Calculated properties

Calculations on HfTa4C3N in Cm (+1% uniaxial strain parallel to [100]) with r²SCAN yield a lattice constant a of 10.07 Å, a lattice constant b of 4.441 Å, a lattice constant c of 7.085 Å, a density of 14.21 g/cm³, a mean distance to the nearest neighbour of 2.156 Å and a shortest distance from Ta to its first shell of neighbours of 2.124 Å.

Calculations on AgCuNiSn in Pmmm with PET-OMat-S (machine-learned potential) yield a bulk modulus of 113 GPa.

Calculations on MgZn2S2Se in I4mm with LDA yield a density of states within about 0.2 eV of the Fermi level of 0.086 states/eV per atom.

With r²SCAN, we obtain for Co2Cu4AgAl in Pmm2 (remark: doubtful: it includes the strain energy of another functional's geometry) an energy of formation of 0.1 eV/atom.